Computed values

optB86b-vdW run on R-type 2L-WS₂ in a sliding-induced stacking transition from AbA BcB to AbA CaC, bottom-up stacking notation, uppercase anions (remark: not checked against measurements; sensitive to the choice of valence shells) finished: energy per unit length of a shear soliton (FK model) = 0.969 eV/nm, tensile domain wall energy (Frenkel-Kontorova model) = 1.540 eV/nm, domain wall width w_tensile (FK model) = 6.87 nm
DFT-LDA run on an antiparallel bilayer of SnSe2 sliding from AbC AcB to AbC BaC stacking, under a vertical pressure of 4 GPa, sites lettered from the bottom, anions in capitals (remark: not checked against measurements) finished: energy per unit length of a shear soliton (FK model) = 1.368 eV/nm, tensile domain wall energy (Frenkel-Kontorova model) = 2.235 eV/nm, domain wall width w_tensile (FK model) = 2.87 nm
DFT-LDA run on antiparallel PtSe₂ bilayer undergoing an interlayer translation from the AbC AcB to the AbC BaC registry, at 8 GPa vertical pressure, sites listed from the bottom up, capitals for anions (remark: not checked against measurements) finished: energy per unit length of a shear soliton (FK model) = 1.704 eV/nm, tensile domain wall energy (Frenkel-Kontorova model) = 2.834 eV/nm, domain wall width w_tensile (FK model) = 2.46 nm
rev-vdW-DF2 run on monolayer α-In₂Se₃ (tetrahedral side up) sliding over monolayer α-In₂Se₃ (tetrahedral side down) from the AbBcA BaCcB to the AbBcA CbAaC configuration, +2% equibiaxial strain, bottom-up stacking notation, uppercase anions (remark: not checked against measurements; sensitive to the choice of valence shells) finished: energy per unit length of a shear soliton (FK model) = 0.693 eV/nm, tensile domain wall energy (Frenkel-Kontorova model) = 1.243 eV/nm, domain wall width w_tensile (FK model) = 5.26 nm
rev-vdW-DF2 run on R-type 2L-MoS₂ in a sliding-induced stacking transition from AbA BcB to AbA CaC, +4% equibiaxial strain, bottom-up stacking notation, uppercase anions (remark: not checked against measurements; sensitive to the choice of valence shells) finished: energy per unit length of a shear soliton (FK model) = 0.888 eV/nm, tensile domain wall energy (Frenkel-Kontorova model) = 1.444 eV/nm, domain wall width w_tensile (FK model) = 5.37 nm
r2SCAN+rVV10 run on antiparallel PtS₂ bilayer undergoing an interlayer translation from the AbC AcB to the AbC BaC registry, +2% equibiaxial strain, bottom-up stacking notation, uppercase anions (remark: not checked against measurements) finished: energy per unit length of a shear soliton (FK model) = 0.975 eV/nm, tensile domain wall energy (Frenkel-Kontorova model) = 1.566 eV/nm, domain wall width w_tensile (FK model) = 5.22 nm
DFT-LDA run on R-stacked bilayer BN switching from Ab Bc to Ab Ca stacking by interlayer sliding, -1% equibiaxial strain, bottom-up stacking notation, uppercase anions (remark: not checked against measurements) finished: energy per unit length of a shear soliton (FK model) = 0.738 eV/nm, tensile domain wall energy (Frenkel-Kontorova model) = 1.216 eV/nm, domain wall width w_tensile (FK model) = 10.94 nm
r2SCAN+rVV10 run on 2L H-MoTe₂ (parallel, AbA BcB → AbA CaC sliding), at 8 GPa vertical pressure, sites listed from the bottom up, capitals for anions (remark: not checked against measurements) finished: energy per unit length of a shear soliton (FK model) = 1.761 eV/nm, tensile domain wall energy (Frenkel-Kontorova model) = 2.836 eV/nm, domain wall width w_tensile (FK model) = 2.74 nm